PET-OMAD-S (machine-learned potential) predicts that KLaTi2O6 (P4/mmm, no. 123) has a mean atomic volume of 12 Å^3/atom.
MACE-MPA-0 (machine-learned potential) predicts that Ca3BiPO7 (I4mm, no. 107) has a mean atomic volume of 14 Å^3/atom.